DFT results

Within PW91, Ga2O7PSc (Cm) (+1.5% uniaxial deformation along [010]) (remark: doubtful) is found to have a hole conductivity effective mass (directional harmonic mean) of 3.944 m0.
Within PBE+D3(BJ), BiCsF6 (R-3) (remark: doubtful) is found to have a hole conductivity effective mass (directional harmonic mean) of 5.603 m0.
Within PBEsol, AlBN2 (P-4m2) (+1% equibiaxial strain in (110)) is found to have a hole conductivity effective mass (directional harmonic mean) of 0.695 m0, an E_strain of 2.141 meV/atom and an average in-plane stress (tensile positive) of 4.378 GPa.
Within revPBE+D3(BJ), AlN (+3% strain along [11-20], no Poisson relaxation) is found to have a hole conductivity effective mass (directional harmonic mean) of 0.616 m0, an E_strain of 10.39 meV/atom and a σ_uniaxial (tensile > 0) of 10.57 GPa.
ScAlO3 (C2/m) (-1.5% biaxial strain in the (001) plane) was studied in PBE, where its hole conductivity effective mass (directional harmonic mean) equals 2.114 m0, its E_strain equals 5.021 meV/atom and its average in-plane stress (tensile positive) equals -5.048 GPa.
KLaS4Si (P21/m) (-1.2% equibiaxial strain in (001)) was studied in mBJ (remark: doubtful), where its hole conductivity effective mass (directional harmonic mean) equals 0.789 m0.
HfZr3O8 (Amm2) (-1% biaxial strain in the (010) plane) was studied in PBE (remark: doubtful), where its hole conductivity effective mass (directional harmonic mean) equals 1.536 m0.
BaHfO6SrZr (P2/m) (under an applied pressure of 6 GPa) was studied in SCAN, where its hole conductivity effective mass (directional harmonic mean) equals 1.225 m0.
Within PBEsol, Hf2O8SiSn (Immm) is found to have a hole conductivity effective mass (directional harmonic mean) of 1.575 m0.
Within PBE+D3, MgO2Zn (P3m1) (+1.6% uniaxial deformation along [0001]) is found to have a hole conductivity effective mass (directional harmonic mean) of 0.963 m0.
Sr2HfSnO6 (I4/m) was studied in r2SCAN (remark: doubtful), where its hole conductivity effective mass (directional harmonic mean) equals 1.992 m0.
Within r2SCAN, CNa2O3 (C2/m) (+2% equibiaxial strain in (010)) (remark: doubtful) is found to have a hole conductivity effective mass (directional harmonic mean) of 2.928 m0.